Computed values

Within r2SCAN, germanium incorporated on the arsenic sublattice (next to 3 Au and 6 Ca) in trigonal CaAuAs in P31m (substituted fraction x = 1/9) is found to have a substitution energy of 0.90 eV.

Silicon incorporated on the antimony sublattice in cubic PdNiSb in F4̄3m (substituted fraction x = 1/8) was studied in BEEF-vdW, where its substitution energy equals 0.54 eV.

Within BLYP, bromine incorporated on the tellurium sublattice (site 2 of 3) in monoclinic Zn₂SeTe in Cm (substituted fraction x = 1/9) (remark: doubtful: it includes the strain energy of another functional's geometry) is found to have a substitution energy of 0.42 eV.

Within PBEsol, Si substituting for C (next to 6 Ti) in Ti3NbC2N2 in R3m (1 in 8) is found to have a substitution energy of 3.52 eV.